{"compound": "CuAu-ordered InGaP2", "space_group": "P-4m2", "system": "+2.4% (001) biaxial strain, out-of-plane dimension fixed", "method": "DFT (PBEsol)", "remark": "doubtful", "mean electronic relative permittivity": 12.53, "long-wavelength refractive index (mean over directions)": 3.540}
{"compound": "Hf2NbTe6", "space_group": "P-31m", "system": "P-31m order with 33% unlike pairs", "method": "r2SCAN+D3(BJ)", "formation energy [eV per atom]": -0.80}
{"compound": "hexagonal HgMoF6", "space_group": "P6_3/mmc", "method": "DFT-LDA", "remark": "doubtful: it includes the strain energy of another functional's geometry", "formation energy [eV per atom]": -2.31}
{"compound": "triclinic CH3F2NOS", "space_group": "P-1", "system": "at 1 gigapascals", "method": "HSE06+D3(BJ)", "theoretical smallest direct gap [eV]": 6.876}
{"compound": "Mo2V2STe7", "space_group": "P3m1", "system": "+1% uniaxial strain along [0001], other dimensions held", "method": "r2SCAN+D3(BJ)", "magnetic moment [μB per atom]": 0.17}
{"compound": "tetragonal HfFe2Pd9", "space_group": "P4/mmm", "system": "(110) plane strained biaxially by -1%", "method": "DFT (PBEsol)", "strain normal to the (110) plane [%]": 0.920}
{"compound": "F", "space_group": "Cmce", "method": "GLLB-SC", "remark": "doubtful", "hole mass (harmonic mean over directions) [m_e]": 1.490}
{"compound": "monoclinic Co3Ag3Cu", "space_group": "Cm", "method": "HSE06 hybrid DFT", "density of states within about 0.2 eV of the Fermi level [states/eV per atom]": 0.214, "spin polarisation near the Fermi level [%]": -9.62, "largest spin moment on one atom [μB]": 2.297}